O-deficient, Ba-doped monoclinic Hf₀.₅Zr₀.₅O₂ (P21/c), 3.12% of cation sites holding Ba and 1.56% of O sites empty for charge neutrality, clamped to the polar phase's (111) plane at +1% biaxial strain, in its own lowest orientation, one quasi-random Zr16Hf15BaO63 cell; r2SCAN+rVV10; ⟨Z*⟩ of Ba: 2.90 e; ⟨Z*⟩ of Hf: 5.20 e; ⟨Z*⟩ of Zr: 5.26 e; ⟨Z*⟩ of O: -2.62 e
alpha-Al2O3 (space group R-3c), C on O's site next to a vacancy of O, charge -1, spin 1/2, about C1 symmetry, nucleus: Al with 5 O at 1.86 to 1.97 Å, with the most spin; r2SCAN on HSE06 geometries (remark: the isotropic part lacks core polarization); ²⁷Al Fermi contact coupling A_iso: 341 MHz; axial part b of the aluminum-27 hyperfine interaction (A∥ = A_iso + 2b): 20.3 MHz
amorphous-phase Nb₂O₅, one H2 molecule, at one cell's lowest site, centred 2.46 Å from the nearest atom of the undisturbed glass, closest contact H to Nb 2.46 Å; rev-vdW-DF2 on r2SCAN+rVV10 geometries (remark: not checked against measurements; a learned potential made the glass); incorporation energy relative to the isolated gas species (negative if bound): -0.11 eV
bare monoclinic ZrO2(-111), N atom (in C6H18HfN3; bonded to 2 C and Hf, and to Zr of the surface; one of 2 alike) of the adsorbed product of the step Hf(NMe2)4 → Hf(NMe2)3* + NMe2*, coverage 0.75 per nm²; r2SCAN ΔSCF on r2SCAN+rVV10 geometries (remark: its lab check passed, but had no case like this; the product may have lower forms); N 1s XPS binding energy referred to the vacuum level of the surface before adsorption and calibrated to a single measured peak: 403.01 eV
single Cu adatom on Cu(100) with 25% of the surface-layer atoms replaced by Ag; r2SCAN+rVV10 (remark: the added element's arrangement is assumed); shortest distance to an Cu atom at the transition state of the lowest-barrier hop: 2.23 Å; height h at the TS of the most favorable hop, above the top atom of the clean surface: 1.63 Å; Bader charge at the transition state for the most favourable hop: 0.02 e; unsigned Hirshfeld spin moment of the adatom in the transition state for the easiest hop: 0.00 Bohr magnetons
gas-phase ion-pair formation e⁻ + ZnCl(hmds) → Zn(hmds)⁺ + Cl⁻ + e⁻, hmds: bis(trimethylsilyl)amido; PBE0-D3(BJ)//ωB97X-D3(BJ) (remark: not checked against measurements); thermochemical reaction threshold ΔE(0 K): 8.29 eV
4H-silicon carbide (space group P6₃mc), P_C–P_Si complex, in its lowest form at each charge; DD-r2SCAN (remark: not checked against measurements); relaxation volume in charge state 0: 11.0 Å³; slope of the defect formation energy versus biaxial strain in the (001) plane (tensile positive) for charge state 0: -308 meV/%; strain derivative of the defect formation energy for uniaxial stress along [100] (tensile strain positive), charge state 0, minimum over defect orientations: -142 meV/%; strain sensitivity of the defect formation energy under [100] uniaxial tensile stress, signed maximum over orientations (q = 0): -85 meV/%
Si at the Σ5 (310)[001] symmetric tilt grain boundary in bcc Mo, substituting for Mo, 1.27 solute atoms per nm²; LAK + Landauer transport (remark: the same calculation in r2SCAN missed its lab check on pure metals' clean boundaries); additional specific resistance due to the solute: 0.11 fΩ m²; area-specific resistance: 0.813 fΩ m²; average reflection probability R: 49.0 %; G/A (Landauer): 0.6029 ×10¹⁵ S/m²